Computed values

HfF4(100) surface, ligand transfer F* + AlCl(CH3)2 → CH3* + AlFCl(CH3), which hands CH3 to a top Hf atom (originally bonded to 6 F; already with 2 CH3 in place of as many F), A = 1.52 nm² per surface cell by rev-vdW-DF2//r2SCAN+rVV10 (remark: r2SCAN+rVV10 missed its lab check on barriers; a lower path may exist; other bonds change too; the barrier may be largely the molecule's release from another site; the product has a lower form) => effective barrier including desorption, defined as the largest rise from any state to a later state 2.90 eV
5-coordinated surface site of GaF3 (01-12), ligand transfer F* + Al(C2H5)3 → C2H5* + AlF(C2H5)2, which hands C2H5 to a top Ga atom (originally bonded to 5 F), A = 2.01 nm² per surface cell by r2SCAN+rVV10 (remark: this method missed its lab check on barriers; a lower path may exist; a more strongly bound state lies off this path) => effective barrier including desorption, defined as the largest rise from any state to a later state 2.29 eV